## Hf₅Pd₉P₇ in Amm2, orthorhombic
r2SCAN meta-GGA results
states at the Fermi level per eV per atom of its element (Hf 5d): 0.41
states at the Fermi level per eV per atom of its element (Pd 4d): 0.21
states at the Fermi level per eV per atom of its element (P 3p): 0.14

## Pd5CuGe in C2/c
r2SCAN meta-GGA results
states at the Fermi level per eV per atom of its element (Pd 4d): 0.30
states at the Fermi level per eV per atom of its element (Cu 3d): 0.16
states at the Fermi level per eV per atom of its element (Ge 4s): 0.10
states at the Fermi level per eV per atom of its element (Ge 4p): 0.30

## Fe₂CoRh₉ in P4/mmm, tetragonal
r2SCAN meta-GGA results
states at the Fermi level per eV per atom of its element (Fe 3d): 0.45
states at the Fermi level per eV per atom of its element (Co 3d): 0.70
states at the Fermi level per eV per atom of its element (Rh 4d): 0.80

## NbZn₅ in Cmmm, orthorhombic
r2SCAN meta-GGA results
states at the Fermi level per eV per atom of its element (Nb 4d): 0.96
states at the Fermi level per eV per atom of its element (Zn 3d): 0.010

## Y2Ni3Ge in R-3m
r2SCAN meta-GGA results
states at the Fermi level per eV per atom of its element (Y 4d): 0.58
states at the Fermi level per eV per atom of its element (Ni 3d): 0.43
states at the Fermi level per eV per atom of its element (Ge 4s): 0.038
states at the Fermi level per eV per atom of its element (Ge 4p): 0.26

## Sr₂PdGe₂ in C2/m, monoclinic
r2SCAN meta-GGA results
states at the Fermi level per eV per atom of its element (Sr 4d): 0.36
states at the Fermi level per eV per atom of its element (Pd 4d): 0.26
states at the Fermi level per eV per atom of its element (Ge 4s): 0.017
states at the Fermi level per eV per atom of its element (Ge 4p): 0.67

## Y₂RhIn₈ in P4/mmm, tetragonal
r2SCAN meta-GGA results
states at the Fermi level per eV per atom of its element (Y 4d): 0.46
states at the Fermi level per eV per atom of its element (Rh 4d): 0.39
states at the Fermi level per eV per atom of its element (In 5s): 0.084
states at the Fermi level per eV per atom of its element (In 5p): 0.23

## Ca₃Mg₂Sb₄ in C2/m, monoclinic
r²SCAN+rVV10 results
states at the Fermi level per eV per atom of its element (Ca 3d): 0.077
states at the Fermi level per eV per atom of its element (Sb 5s): 0.011
states at the Fermi level per eV per atom of its element (Sb 5p): 0.18